First-principles data

Q: What does ωB97X-D3(BJ) give for gaseous CCl3O (name: trichloromethoxy radical)?
A: The integrated spin density on the C atom (Hirshfeld partitioning) is 0.01 and the integrated spin density on the O atom (Hirshfeld partitioning) is 0.77.